Simulation summary

| crystal | theory | remark | Eth (thermochemical, 0 K) [eV] |
|---|---|---|---|
| electron-attachment-induced fragmentation of vapor-phase InCl3(NH3) into InCl2(NH3)⁻ and neutral Cl | ωB97M-V//ωB97X-D3(BJ) | not checked against measurements | 1.32 |